Simulation summary

orthorhombic Hf₂SnGeO₈ (Immm), [100] axis strained uniaxially by -2.4% by PBEsol → lowest optical phonon at the zone centre (negative if imaginary) 59.18 cm⁻¹, mean electronic relative permittivity 4.551, long-wavelength refractive index (mean over directions) 2.133
alpha-TiNBr (Pmmn) by PBE+D3(BJ) → longest distance from Ti to its first shell of neighbours 2.006 Å
orthorhombic MoFeB₂ (Pmc2₁), (100)-plane biaxial strain: +1% by PBEsol → lattice constant a 2.953 Å, lattice constant b 4.370 Å, lattice constant c 5.726 Å, density 7.795 g/cm³, mean distance to the nearest neighbour 1.990 Å, shortest distance from Mo to its first shell of neighbours 2.261 Å
trigonal SrBiSbO₆ (P312), at 15 gigapascals by PBEsol → volume 13 Å³/atom
trigonal GaAlN₂ (P3m1), (0001)-plane biaxial strain: -1.6% by PET-OMAD-S (machine-learned potential) → energy relative to the unstrained cell 7.652 meV/atom, mean in-plane stress, positive in tension -7.167 GPa
trigonal Ga₃Ni₂ (P3̄m1), with the lattice vectors of Al₃Ni₂ by PBEsol → density of states within about 0.2 eV of the Fermi level 0.283 states/eV per atom
tetragonal TiNbO₄ (I4̄m2) by PBEsol → lattice constant a 3.902 Å, lattice constant c 9.569 Å, density 4.668 g/cm³, mean distance to the nearest neighbour 1.988 Å, shortest distance from Nb to its first shell of neighbours 1.987 Å, longest distance from Nb to its first shell of neighbours 2.012 Å
orthorhombic PtAl₃ (Cmmm) by PBEsol → density of states within about 0.2 eV of the Fermi level 0.322 states/eV per atom
trigonal GaAl₂B₃P₆ (P3m1) by HSEsol → calculated band gap 1.1 eV
ZrMoN2 (P-3m1) by PET-OMat-S (machine-learned potential) → shear modulus (Hill average) 148.6 GPa, Young's modulus (Hill average) 373.9 GPa, elastic constant C11 392.6 GPa, elastic constant C12 118.6 GPa, elastic constant C13 214.0 GPa, elastic constant C33 514.5 GPa
MgCdSSe (P3m1) by WC → energy of formation -0.9 eV/atom
CoPt2Cu (Pmmm) by SCAN → net moment 0.7 μB/atom
cubic Cd₂AlO₄ (Fd3̄m) by SCAN (remark: doubtful: it includes the strain energy of another functional's geometry) → energy of formation -1.7 eV/atom
orthorhombic NbRuIrCo (Pmmm) by PW91 → calculated band gap 0.0 eV
trigonal MoReS₃Te (P3m1), at 0.5 gigapascals by PBE+D3(BJ) → net moment 0.1 μB/atom
W2S3Te (P3m1), +1% uniaxial strain along [1-100], other dimensions held by rev-vdW-DF2 → mean electron mass 0.43 m_e
BaSr2PAs (P4mm) by WC → hole mass (harmonic mean over directions) 2.855 m_e
MnI2 (P-3m1), at 8 GPa by LDA+U (remark: not the ground state) → net moment 1.7 μB/atom
WS2, sheet, +0.75% uniaxial strain in its plane, at right angles to a shortest lattice vector by GFN1-xTB (tight binding) → energy relative to the unstrained cell 0.808 meV/atom, uniaxial stress, positive in tension 1.041 N/m
Ge2As2Te5 (P-3m1), +0.8% biaxial strain in the (0001) plane by rev-vdW-DF2 → energy relative to the unstrained cell 0.968 meV/atom, mean in-plane stress, positive in tension 0.693 GPa
Mg2SnSiN4 (I-4), -1% biaxial strain in the (001) plane by vdW-DF-cx → mean electron mass 0.26 m_e
HfZrN2O (Cm), +3% biaxial strain in the (010) plane by r2SCAN → hole mass (harmonic mean over directions) 1.090 m_e, energy relative to the unstrained cell 30.09 meV/atom, mean in-plane stress, positive in tension 13.08 GPa
hexagonal MoSSe (P6̄m2), (0001)-plane biaxial strain: -2.4% by PBE+D3(BJ) (remark: doubtful) → mean electronic relative permittivity 13.84
orthorhombic CaPtGa (Pnma), [100] axis strained uniaxially by +2% by r2SCAN → density of states within about 0.4 eV of the Fermi level 0.524 states/eV per atom, energy relative to the unstrained cell 1.851 meV/atom, uniaxial stress, positive in tension 1.336 GPa
Ni3PSn2Cl (R3m) by PBE → density of states within about 0.2 eV of the Fermi level 0.491 states/eV per atom
rhombohedral In₂AsSb (R3m) by PET-OMat-S (machine-learned potential) → energy of formation -0.2 eV/atom
CoPdNi (P-3m1) by MACE-MPA-0 (machine-learned potential) → volume 13 Å³/atom
Ba2SnGeS4, sheet by vdW-DF-cx → mean electron mass 0.28 m_e
trigonal In₃Al₃N₄As₂ (P3m1) by LAK (remark: doubtful: it includes the strain energy of another functional's geometry) → energy of formation -0.4 eV/atom
tetragonal Ca₂ZrSnO₆ (P4/mmm) by WC (remark: doubtful) → hole mass (harmonic mean over directions) 1.415 m_e
Ge3Si3P4As2, sheet, +2% biaxial strain in its plane by PBE → electron affinity 3.8 eV
orthorhombic TiVCo₂ (Pmm2), (001)-plane biaxial strain: +2.4% by PET-OMAD-S (machine-learned potential) → energy relative to the unstrained cell 12.46 meV/atom, mean in-plane stress, positive in tension 6.421 GPa